First-principles data

We ran GGA-PBEsol on chalcopyrite CdSiAs2 and found that its mean electron mass is 0.05 m_e.